{"compound": "Ti2Zn3Al3", "space_group": "Pmmm, orthorhombic", "method": "r2SCAN+rVV10", "bulk modulus B [GPa]": 118}
{"compound": "Cs2TeO3 (cesium tellurite)", "space_group": "P321, trigonal", "method": "r2SCAN+rVV10", "bulk modulus B [GPa]": 24}
{"compound": "CoPdSb2", "space_group": "P-3m1, trigonal", "method": "r2SCAN+rVV10", "bulk modulus B [GPa]": 125}
{"compound": "Ho2C2Te", "space_group": "C2/m", "method": "r²SCAN", "bulk modulus B [GPa]": 84}
{"compound": "La5Ir2O12", "space_group": "C2/m", "method": "r²SCAN", "bulk modulus B [GPa]": 141}
{"compound": "ScNiGe", "space_group": "Pnma", "method": "r2SCAN+rVV10", "bulk modulus B [GPa]": 137}
{"compound": "La3B2N4", "space_group": "Immm", "method": "r²SCAN", "bulk modulus B [GPa]": 143}
{"compound": "InGaBi2", "space_group": "I-42d, tetragonal", "method": "PBEsol", "bulk modulus B [GPa]": 39}
{"compound": "YMo2SbO9", "space_group": "C2/c, monoclinic", "method": "r2SCAN+rVV10", "bulk modulus B [GPa]": 52}
{"compound": "zircon-type scandium arsenate", "space_group": "I41/amd, tetragonal", "method": "r²SCAN", "bulk modulus B [GPa]": 162}
{"compound": "BaZn2Ge2", "space_group": "I4/mmm, tetragonal", "method": "r²SCAN", "bulk modulus B [GPa]": 59}
{"compound": "Ba7Bi3O2", "space_group": "I4/mmm, tetragonal", "method": "r²SCAN", "bulk modulus B [GPa]": 35}
{"compound": "Sc4MgIn3", "space_group": "I4/mmm", "method": "r2SCAN+rVV10", "bulk modulus B [GPa]": 70}
{"compound": "Cu2HgSiTe3S", "space_group": "Cm, monoclinic", "method": "r2SCAN+rVV10", "bulk modulus B [GPa]": 60}
{"compound": "SrCuMg14O16", "space_group": "Pmmm, orthorhombic", "method": "r2SCAN+U", "bulk modulus B [GPa]": 156}
{"compound": "hexagonal antiperovskite Ba3BiN", "method": "r2SCAN+rVV10", "bulk modulus B [GPa]": 29}
{"compound": "Hf3RhO", "space_group": "Cmcm, orthorhombic", "method": "r²SCAN", "bulk modulus B [GPa]": 181}
{"compound": "antiperovskite Mn3ZnN", "method": "r²SCAN", "bulk modulus B [GPa]": 131}
{"compound": "MgRhIn4", "space_group": "I4/mcm, tetragonal", "method": "r²SCAN", "bulk modulus B [GPa]": 71}
{"compound": "Th2Zn17-type Sm2Fe15Al2", "space_group": "R-3m, rhombohedral", "method": "r²SCAN", "bulk modulus B [GPa]": 121}
{"compound": "Ca2FeAlPO3", "space_group": "P4/nmm", "method": "r²SCAN", "bulk modulus B [GPa]": 109}
{"compound": "ZrSeS", "space_group": "P3m1, trigonal", "method": "r2SCAN+D4", "bulk modulus B [GPa]": 32}
{"compound": "AlSiTe", "space_group": "P-3m1, trigonal", "method": "r²SCAN", "bulk modulus B [GPa]": 25}
{"compound": "SrCaGe", "space_group": "Pnma, orthorhombic", "method": "r²SCAN", "bulk modulus B [GPa]": 36}
{"compound": "Pd8InTe2", "space_group": "P4mm, tetragonal", "method": "r²SCAN", "bulk modulus B [GPa]": 142}
{"compound": "BaAgO2", "space_group": "P4/mmm, tetragonal", "method": "PBEsol", "bulk modulus B [GPa]": 98}
{"compound": "tetragonal strontium nickel molybdate", "method": "r²SCAN", "bulk modulus B [GPa]": 154}
{"compound": "ZrVF6", "space_group": "Fm-3m", "method": "r²SCAN", "bulk modulus B [GPa]": 84}
{"compound": "Sc2InAl", "space_group": "Fm-3m, cubic", "method": "r²SCAN", "bulk modulus B [GPa]": 77}
{"compound": "LiZn2InS4", "space_group": "I-42m, tetragonal", "method": "r2SCAN+rVV10", "bulk modulus B [GPa]": 61}
{"compound": "Pd2AgAl", "space_group": "P4/mmm", "method": "r²SCAN", "bulk modulus B [GPa]": 147}
{"compound": "AgAuO2", "space_group": "P21/c, monoclinic", "method": "r²SCAN", "bulk modulus B [GPa]": 79}